DFT results

Mg4ZrAg in P4/mmm / DFT-r2SCAN / volume per atom: 21 Å3/atom
CoCrTe6 in R-3 / DFT-r2SCAN / volume per atom: 25 Å3/atom
La2Pd4GaSn3 in P-4m2 / DFT-r2SCAN / volume per atom: 22 Å3/atom
Na2ZrGe2O7 in P-1 / DFT-r2SCAN / volume per atom: 13 Å3/atom
FrHPO3F in P-1 / DFT-r2SCAN / volume per atom: 17 Å3/atom
RbKCaF4 in I4mm / DFT-r2SCAN / volume per atom: 19 Å3/atom
Hf4Ti2C3Sb3 in C2/c / DFT-r2SCAN / volume per atom: 17 Å3/atom
PdAu5Bi4 in I4 / DFT-r2SCAN / volume per atom: 23 Å3/atom